First-principles data

- Mg<sub>3</sub>NbAu<sub>4</sub> (P4/mmm, tetragonal): WC density of states within about 0.2 eV of the Fermi energy 0.417 states/eV per atom
- ZnGaSnBi3 (Imm2), +6.75% shear strain between [001] and [100]: N12 density of states within about 0.2 eV of the Fermi energy 0.169 states/eV per atom